{"compound": "NiAgIr2", "space_group": "P4/mmm", "method": "GGA-PBEsol", "(ρλ)_ab [10⁻¹⁶ Ω m²]": 5.061, "bulk resistivity × MFP, c direction [10⁻¹⁶ Ω m²]": 5.792, "νH": 0.336, "isotropic aggregate VP [km/s]": 4.838, "aggregate shear-wave velocity VS [km/s]": 2.402, "Debye characteristic temperature from elastic data [K]": 334.7}